Within r2SCAN+rVV10, a neutral B atom on Ga's site in clean GaN(0001) 2x2, Ga adatom model (1.05 nm² cell) is found to have a mean length of the B atom's bonds to the host (in an adatom's place) of 2.03 Å, a mean length of the B atom's bonds to the host (in the top atomic layer (a site that bears an adatom)) of 1.53 Å, a mean length of the B atom's bonds to the host (in the top atomic layer (a threefold site)) of 1.53 Å, a mean length of the B atom's bonds to the host (in the third atomic layer) of 1.65 Å and a mean length of the B atom's bonds to the host (in the fifth atomic layer) of 1.66 Å.